{"formula": "cubic Bi3AlO", "sg": "Pm-3m", "xc": "HSE06", "enthalpy of formation [eV atom⁻¹]": 0.2}